First-principles data

HSE12s+SOC run on CoAu3Ta4 (P-3m1) finished: density of states within about 0.2 eV of the Fermi level = 0.457 states/eV per atom
LDA run on CaMgSn2P4 (I-4) finished: mean electron mass = 0.15 electron masses
PBEsol run on Ag2SbGaSe4 (Aem2) finished: hole mass (harmonic mean over directions) = 0.552 m_e, energy relative to the I-4 order = 24.73 meV/atom
PBEsol run on ordered In0.8Al0.2Sb (R-3m) finished: volume = 26.6 Å³ per atom
LDA run on Ta6PdGa (Pm-3) (remark: doubtful: it includes the strain energy of another functional's geometry) finished: energy of formation = -0.12 eV per atom
HSE06 run on Sr5BiPO2 (Cm) finished: onset of strong absorption (10 per μm) = 2.371 eV, reflectance at 589 nm = 27.38 %, refractive index at 589 nm = 3.179, extinction coefficient at 589 nm = 0.216, refractive index at 193 nm = 1.406, extinction coefficient at 193 nm = 1.417
HSE06+D3 run on C2MgN2Se2 (P2_1/c) finished: lattice constant a = 5.567 Å, lattice constant b = 4.014 Å, lattice constant c = 12.91 Å, density = 2.700 g/cm³, mean distance to the nearest neighbour = 1.470 Å, β of the conventional cell = 92.29 °
PBEsol run on Zr3Co3Zn2Hg (Amm2), biaxially strained by -4.5% in the (001) plane finished: volume = 15.1 Å³ per atom
LDA run on CdBi2O6 (P-31m) (remark: doubtful: it includes the strain energy of another functional's geometry) finished: energy of formation = -1.13 eV per atom
HSE06 run on Cs2InSb (P2_1/m) finished: shortest distance from In to its first shell of neighbours = 2.930 Å, longest distance from In to its first shell of neighbours = 2.930 Å
PET-OMat-S+D3(BJ) (machine-learned potential) run on C12H24N2S2 (P-1), under 3 GPa pressure finished: volume = 7.4 Å³ per atom
HSE06 run on Mg5SSeTe3 (R3m), -1.2% uniaxial strain along [1-100] finished: lattice constant c = 54.02 Å, density = 3.453 g/cm³, mean distance to the nearest neighbour = 2.617 Å, shortest distance from S to its first shell of neighbours = 2.441 Å, longest distance from S to its first shell of neighbours = 2.598 Å, mean transverse strain = 0.389 %